DFT results

| formula | system | theory | remark | ¹³C isotropic hyperfine parameter a_iso [MHz] | b(¹³C) (where A∥ = a + 2b) [MHz] | site spin magnetisation (Voronoi-cell integration) [electrons] | l = 0 projected spin population in the atom's PAW sphere [electrons] | p contribution to the site's PAW-sphere spin magnetisation [electrons] |
|---|---|---|---|---|---|---|---|---|
| 4H-SiC | vacancy–Ge defect pair (VC–GeSi), 4H polytype, charge +1, spin 1/2, on the hexagonal site of Si and the quasi-cubic site of C, about Cs symmetry, nucleus: C with 4 Si at 1.86 to 1.89 Å, 1.86 Å from the atom with the most spin, mean of 2 alike | HSE06 | - | 15.1 | 2.52 | 0.027 | 0.002 | 0.011 |
| diamond (C) | substitutional Al impurity (AlC), charge +1, spin 1, about C3v symmetry, nucleus: C with 3 C at 1.49 to 1.50 Å and 1 Al at 1.81 Å, with the most spin, mean of 3 alike | HSE06 | probably depends on the cell's size | 14.5 | 15.3 | 0.246 | 0.009 | 0.167 |